DFT (r2SCAN) gives rubidium-intercalated graphite (RbC₈) (uniaxial [010] strain of -0.75%) a d_max from Rb to its first coordination shell of 3.189 Å and an average transverse strain of 0.112 %.
DFT (PBEsol) gives Rb2Se3 (space group Cmc21) (-1.5% uniaxial strain along [010]) a d_max from Rb to its first coordination shell of 3.907 Å and an average transverse strain of 0.451 %.
DFT (r2SCAN) predicts that CsRbSiBrI₅ (space group Imm2) (biaxial ε_∥ = +0.8%, (001) plane) has a d_max from Rb to its first coordination shell of 4.107 Å and a (001) out-of-plane strain of -0.849 %.
DFT (PBE) gives Tl₅RbCl₅Br (space group Pmmm) (biaxial ε_∥ = -0.8%, (001) plane) a d_max from Rb to its first coordination shell of 3.347 Å and a (001) out-of-plane strain of 0.772 %.
DFT (PBE) predicts that Rb₂S₃ (space group Cmc2₁) has a d_max from Rb to its first coordination shell of 3.836 Å.
DFT (PBE) predicts that Cs₃RbF₄ (space group Cmmm) (uniaxial [100] strain of +1.5%) has a d_max from Rb to its first coordination shell of 2.972 Å and an average transverse strain of -0.484 %.
DFT (PBE) gives CsRbLi₄Cl₆ (space group C2/m) (biaxial ε_∥ = +0.5%, (001) plane) a d_max from Rb to its first coordination shell of 4.458 Å and a (001) out-of-plane strain of -0.224 %.
DFT (PBEsol) predicts that RbMg₄ScAs₄ (space group P2/m) (biaxial ε_∥ = +3%, (001) plane) has a d_max from Rb to its first coordination shell of 3.721 Å and a (001) out-of-plane strain of -1.987 %.
DFT (PBEsol) gives RbAuSe (space group Cmcm) (+1.5% biaxial strain in the (001) plane) a d_max from Rb to its first coordination shell of 4.086 Å and a (001) out-of-plane strain of -1.236 %.